Calculated properties

- α-cristobalite SiO2(101) terminated by 4.9 non-geminal single silanol groups per nm², reaction O-H* + SiMe3(NMe2) → O-SiMe3* + HNMe2 (first ligand exchange), periodic surface cell, 1.63 nm²: ωB97M-V//r2SCAN+rVV10 with a CCSD(T) cluster correction (remark: not checked against measurements) adsorption energy before reaction, E(adsorbed) − E(separated) -0.98 eV, energy of the separated products relative to the separated reactants -1.01 eV, E_rxn with the gaseous product still adsorbed, relative to the separated reactants -1.77 eV, product desorption energy 0.77 eV